Calculated properties

amorphous InGaZnO4 with a low mass density of 5.24 g cm⁻³, O atom (bonded to 2 Ga and 1 Zn; 2.72 Å from the defect) at interstitial H (charge +1; as a hydroxyl; nearest metals In at 2.6 Å, In at 2.7 Å, Ga at 3.0 Å, Ga at 3.1 Å and Zn at 3.1 Å) by DFT (r2SCAN) (remark: not checked against measurements; a learned potential made the glass; without the cell's charged background, about 0.2 eV higher per unit of positive charge; with the core hole its sign may differ) => ΔEB(O 1s, initial state) with respect to the pristine-film O average 0.16 eV, initial-state ΔBE(O 1s) vs. the same atom without the defect 0.35 eV